4H-GeC [P63mc], neutral Ge vacancy (site 2 of 2), 32-atom cell, C-rich / DFT (r2SCAN) / formation energy E$_f$: 6.9 eV
MgCu6O8 [Fm-3m], neutral Mg-on-Cu antisite, 30-atom cell, from the pure elements / PET-OMAD-S (machine-learned potential) / formation energy E$_f$: -3.1 eV
Bi$_2$Cu$_2$YTe$_2$O$_4$ [I4/mmm], $\mathrm{Cu_{Te}}^{×}$, 33-atom cell, from the pure elements / SevenNet-0 (machine-learned potential) (remark: doubtful: it includes the strain energy of another functional's geometry) / formation energy E$_f$: 1.5 eV
GaIn$_2$N$_3$ [Cc], $\mathrm{Li_{i}}^{×}$, 36-atom cell, from the pure elements / DFT-PBEsol / formation energy E$_f$: 0.6 eV
cubic Laves phase Fe$_2$Zr, $\mathrm{Zr_{Fe}}^{×}$, 24-atom cell, Fe-rich / DFT-PBEsol / formation energy E$_f$: 2.3 eV
Zr3TaC2N2 [R-3m], neutral C vacancy, 32-atom cell, from the pure elements / DFT (LDA) (remark: doubtful: it includes the strain energy of another functional's geometry) / formation energy E$_f$: 1.4 eV
ordered Hg$_{0.5}$Zn$_{0.5}$Te [Pna2$_1$], $\mathrm{Zn_{Hg}}^{×}$, 32-atom cell, from the pure elements / r2SCAN+rVV10 (remark: doubtful: it includes the strain energy of another functional's geometry) / formation energy E$_f$: -0.6 eV
HfWTi2O8 [C2/m], neutral Li interstitial, 36-atom cell, from the pure elements / DFT (r2SCAN) (remark: doubtful) / formation energy E$_f$: -0.7 eV